Simulation summary

According to PBEsol, Si diffusion along the Σ7 (21-30)[0001] symmetric tilt grain boundary in hcp Ru (remark: the same calculation in r2SCAN missed its lab check; may depend on the cell's width) has a barrier to silicon migration by an interstitial or interstitialcy mechanism along [4-510] of 3.68 eV.